According to DFT-PBEsol, Mo$_3$Hf$_2$Si [#194] has a DOS near E$_F$ (about ±0.4 eV) of 0.696 states/eV per atom.

At the DFT-PBEsol level, the $\mathrm{Ge_{Sb}}$ defect in Co$_3$La$_3$Sb [#176] (1 in 4) shows a DOS near E$_F$ (about ±0.4 eV) of 1.243 states/eV per atom, a spin polarisation in the vicinity of the Fermi level of -40.30 %, a net spin magnetization integrated over the cell of 8.343 μ_B and a max. atomic spin moment m$_s$ of 1.027 μ_B.

At the DFT-HSE06 level, Sn$_3$Cu$_4$AuLa$_2$ [#21] shows a DOS near E$_F$ (about ±0.4 eV) of 0.349 states/eV per atom.

At the BEEF-vdW level, HgCu$_2$GeSe$_2$Te$_2$ [#5] shows a DOS near E$_F$ (about ±0.4 eV) of 0.146 states/eV per atom.

At the DFT-r2SCAN level, the $\mathrm{Pd_{Pt}}$ defect (next to 3 Ge, 5 Pt and 2 Si) in Pt$_6$Ge$_3$Si [#12] (1 in 18) shows a DOS near E$_F$ (about ±0.4 eV) of 0.336 states/eV per atom.

At the DFT-r2SCAN level, a neutral V-on-Co antisite in V4Fe3Co [P4/mmm] (32-atom cell) (remark: doubtful) shows a DOS near E$_F$ (about ±0.4 eV) of 0.901 states/eV per atom, a spin polarisation in the vicinity of the Fermi level of 31.78 %, a net spin magnetization integrated over the cell of 14.66 μ_B and a max. atomic spin moment m$_s$ of 2.364 μ_B.

At the DFT-PBEsol level, HfTiV3Mo2 [C2/m] shows a DOS near E$_F$ (about ±0.4 eV) of 1.339 states/eV per atom and an alloy formation enthalpy from the R$\bar{3}$m parent compounds Ti$_2$V$_3$Mo$_2$ and Hf$_2$V$_3$Mo$_2$ of 4.582 meV per atom.

At the DFT-r2SCAN level, the $\mathrm{Sn_{Al}}$ defect in AlNiPtCo [#8] (1 in 9) shows a DOS near E$_F$ (about ±0.4 eV) of 0.776 states/eV per atom, a spin polarisation in the vicinity of the Fermi level of -47.42 %, a net spin magnetization integrated over the cell of 21.94 μ_B and a max. atomic spin moment m$_s$ of 1.787 μ_B.

At the M11-L level, BaGaGe [P63/mmc] shows a DOS near E$_F$ (about ±0.4 eV) of 0.466 states/eV per atom.

At the r²SCAN+D3(BJ) level, Mo$_3$TaSe$_8$ [#44] shows a DOS near E$_F$ (about ±0.4 eV) of 0.293 states/eV per atom.

At the DFT (LDA) level, a neutral Ti-on-Ge antisite in Ti2VGe2 [P4/mbm] (30-atom cell) shows a DOS near E$_F$ (about ±0.4 eV) of 0.779 states/eV per atom.

At the DFT-HSE06 level, Pb substituting for Al in BaZn3Al4 [P4/mmm] (1 in 16) shows a DOS near E$_F$ (about ±0.4 eV) of 0.294 states/eV per atom.

At the vdW-DF3-opt1 level, D022 Pd$_3$Nb [#139] shows a DOS near E$_F$ (about ±0.4 eV) of 0.518 states/eV per atom.

At the r²SCAN+SOC level, Sn$_4$Sr$_3$Sb [#140] shows a DOS near E$_F$ (about ±0.4 eV) of 0.451 states/eV per atom.

According to DFT-PBEsol, Pd3AgHg3 [C2/m] has a DOS near E$_F$ (about ±0.4 eV) of 0.280 states/eV per atom.

At the DFT-r2SCAN level, Ti$_4$W$_2$VNbC$_8$ [#12] shows a DOS near E$_F$ (about ±0.4 eV) of 0.357 states/eV per atom and an alloy formation enthalpy from the R$\bar{3}$m parent compounds NbWTi$_2$C$_4$ and VWTi$_2$C$_4$ of 6.508 meV per atom.